First-principles data

Within r²SCAN+rVV10, the IrO2/o-Hf0.5Zr0.5O2/IrO2 stack in short circuit ((001)-oriented Pca2_1 film, O-terminated (100) electrodes) (8 cation planes thick, ordered alloy, rutile IrO2 strained to fit the film, abrupt single-domain model, polarization counted from cubic fluorite, with 1/2 O added and 1/2 H added for each outermost cation at its top interface, polarized toward the top interface, at the interface that the polarization points away from) (remark: not checked against measurements; the film reconstructed here) is found to have a number of contacts per unit area between film O and electrode Ir atoms of 7.6 per nm², a min. contact length (film O to electrode Ir) of 1.85 Å, an average contact length d_avg from oxygen in the film to iridium in the electrode of 1.92 Å, a number of contacts per unit area between film Zr and electrode O atoms of 5.0 per nm², a min. contact length (film Zr to electrode O) of 2.19 Å and an average contact length d_avg from zirconium in the film to oxygen in the electrode of 2.40 Å.